DFT results

With r2SCAN, we obtain for Cu5NiSn3Sb3 (R3) an electronic density of states near the Fermi level (within about 0.4 eV) of 0.383 states/eV per atom, a highest phonon frequency at q = 0 for the cell used in the calculation of 227.2 cm-1 and a ΔE_mix vs. P-6m2 Ni2SnSb and P-6m2 Cu2SnSb of -0.238 meV per atom.
Calculations on InNiO2 (C2/m) with r²SCAN+rVV10 yield an electronic density of states near the Fermi level (within about 0.4 eV) of 0.424 states/eV per atom, a spin polarisation in the vicinity of the Fermi level of 93.84 % and a maximum site-projected spin moment of 1.031 μB.